Simulation summary

(111)-oriented Cu3Au-type Pt3Zn surface, 6.7 Å thin film by DFT (LDA) → avg. NN distance rNN 2.684 angstrom, height difference between the highest and lowest nuclei in the film 4.540 angstrom, shortest interatomic contact 2.671 angstrom
(010)-oriented monoclinic SnGe2Te3 surface [Cm], 8.5 Å thin film by DFT (PBEsol) → E_vac − E_CBM 4.05 eV
Co2Pd [Immm], (100) surface, 3.9 Å film by DFT (PBEsol) → WF 4.59 eV
OsSb2, (100)-oriented slab, roughly 9 Å in thickness, outermost Sb sites occupied by As by DFT (PBEsol) → avg. NN distance rNN 2.479 angstrom, thickness between the outermost atoms 7.784 angstrom, substituent–host NN distance in the slab 2.308 angstrom
monoclinic ordered Cd0.25Mg0.5Zn0.25Te [Pm] by DFT (LDA) → harmonic average of the effective mass of holes over crystal directions 0.330 m₀, excess enthalpy over a mechanical mixture of Pm CdZn3Te4 and Pm CdMg3Te4 11.02 meV atom⁻¹
(11-20)-oriented trigonal ordered Hf0.5Ti0.5SiC2 surface [P3m1], 6.5 Å thin film by DFT (PBE) → avg. NN distance rNN 1.894 angstrom, height difference between the highest and lowest nuclei in the film 5.282 angstrom, shortest interatomic contact 1.789 angstrom
(11-20)-oriented rhombohedral ordered Si0.25Ge0.75 surface [R3m], slab thickness 8.0 Å, H-passivated by DFT (PBE) → valence band maximum below the vacuum level 4.55 eV
(110)-oriented cubic FeAl surface [Pm-3m], 6.1 Å thin film by PBE+rVV10L → WF 4.78 eV
(001)-oriented orthorhombic Hf3CN2 surface [Immm], 14.5 Å thin film by DFT (PBEsol) → WF 2.90 eV
Mg3Cd, (111) film, about 8 Å thick by rSCAN (remark: doubtful) → density of states within about 0.2 eV of the Fermi energy 0.488 states/eV per atom
tetragonal LaRu2Si2 [I4/mmm], neutral La vacancy (VLa), 25-atom supercell, referenced to the pure elements by SevenNet-l3i5 (machine-learned potential) → defect formation energy 4.12 eV
(11-20)-oriented trigonal ordered Cd0.25Zn0.75O surface [P3m1], 6.7 Å thin film by DFT (PBE) → valence band maximum below the vacuum level 5.93 eV
rhombohedral GeSi3C3Sn [R3m], neutral H at an interstitial site (H_i), 32-atom supercell, referenced to the pure elements by DFT (r2SCAN) → defect formation energy 0.72 eV
LuAlO3 [R3c], Cd substituting for Al, 25% Cd by DFT (LDA) → calculated widest DOS gap near the Fermi level EF 3.768 eV, calculated ε(lowest unoccupied) − ε(highest occupied) 0.000 eV
tetragonal Si7C [P-4m2], neutral C vacancy (VC), 32 atoms/cell by GFN1-xTB (tight binding) → density of states within about 0.4 eV of the Fermi energy 0.147 states/eV per atom
(010)-oriented monoclinic ordered In0.5Ga0.25Al0.25Sb surface [Cm], 6.8 Å thin film by r2SCAN+D3(BJ) → E_vac − E_CBM 4.52 eV